DFT results

Within r2SCAN, La₅Mg₄Al₄ (I4/m, no. 87) is found to have a plasma frequency of 2.24 eV, a rms Fermi velocity of 2.78 ×10⁵ m/s, a resistivity times mean free path of 30.3 ×10⁻¹⁶ Ω m², a lowest plasma frequency of 2.16 eV, a highest plasma frequency of 2.41 eV and a resistivity times mean free path along best axis of 26.4 ×10⁻¹⁶ Ω m². Ni₆Pd₂N (Fm3̄m, no. 225) was studied in r²SCAN + SOC, where its orbital moments (spins along a, Ni) equals 0.044 μB, its orbital moments (spins along a, Pd) equals 0.024 μB and its orbital moments (spins along a, N) equals 0.004 μB. Within r²SCAN+U, Sr₃Fe₂O₅ (Cmmm, no. 65) is found to have a mean Bader basin volume (Sr) of 15.8 Å³, a mean Bader basin volume (Fe) of 12.4 Å³ and a mean Bader basin volume (O) of 13.9 Å³. Ca₃Rh₂Ge₂ (Pbcm, no. 57) was studied in r2SCAN, where its electrons per atom (filled shells, Rh 4d) equals 8.7, its band centre from the Fermi level (filled shells, Rh 4d) equals -2.20 eV, its electrons per atom (filled shells, Ge 4s) equals 1.6, its band centre from the Fermi level (filled shells, Ge 4s) equals -8.61 eV, its electrons per atom (filled shells, Ge 4p) equals 3.5 and its band centre from the Fermi level (filled shells, Ge 4p) equals -2.40 eV.